DFT results

orthorhombic YMg₂Pd [Cmcm] by r²SCAN -> interband contribution to ε_2 at 0.5 eV 84, interband contribution to ε_2 at 0.75 eV 59, interband contribution to ε_2 at 1 eV 38, interband contribution to ε_2 at 1.25 eV 28, interband contribution to ε_2 at 1.5 eV 24, interband contribution to ε_2 at 2 eV 17
orthorhombic YMnC₂ [Amm2] by r²SCAN -> interband contribution to ε_2 at 0.5 eV 1.7, interband contribution to ε_2 at 0.75 eV 5.2, interband contribution to ε_2 at 1 eV 6.3, interband contribution to ε_2 at 1.25 eV 7.5, interband contribution to ε_2 at 1.5 eV 11, interband contribution to ε_2 at 2 eV 14
hexagonal Au₅Sb [P-62m] by r²SCAN -> antimony electric field gradient (V_zz) -5.46 ×10²¹ V/m², asymmetry parameter of the electric field gradient at Sb 0.00, Sb quadrupolar coupling constant C_Q (absolute value) 71.7 MHz, Sb NQR frequency ν_NQR (highest line) 21.5 MHz
LiMnAs [P4/nmm] by r²SCAN -> lithium electric field gradient (V_zz) -0.023 ×10²¹ V/m², asymmetry parameter of the electric field gradient at Li 0.00, Li quadrupolar coupling constant C_Q (absolute value) 0.022 MHz, Li NQR frequency ν_NQR (highest line) 0.011 MHz, manganese electric field gradient (V_zz) 1.76 ×10²¹ V/m², asymmetry parameter of the electric field gradient at Mn 0.00
NaLiZn2Br6 [C2/c] by r2SCAN+rVV10 -> ΔE_f -1.29 eV atom⁻¹
tetragonal Ba₂Zn₇Ga [P-4m2] by r²SCAN -> Ba 5p PDOS per atom integrated over occupied states 6.0, mean energy of the filled barium 5p states measured from the Fermi level -13.53 eV, Zn 3d PDOS per atom integrated over occupied states 10, mean energy of the filled zinc 3d states measured from the Fermi level -7.35 eV, Ga 4s PDOS per atom integrated over occupied states 1.7, mean energy of the filled gallium 4s states measured from the Fermi level -5.97 eV
hexagonal MgCuP [P-62m] by r²SCAN -> threshold photon energy ħω_ib for interband absorption 1.49 eV, absorptance averaged over the solar spectrum in the opaque limit 58 %, VLT (10 nm film) 26 %, width of the hyperbolic frequency range 0.00 eV, mean imaginary part of the interband dielectric function from 800 to 2500 nm 0.40
monoclinic BiScCl₆ [C2] by r2SCAN+rVV10 -> energy above the hull (EAH) 15 meV/atom, cohesive energy of the solid 3.68 eV atom⁻¹, ρ_calc 3.42 g cm⁻³, E_form (SOC) -1.800 eV atom⁻¹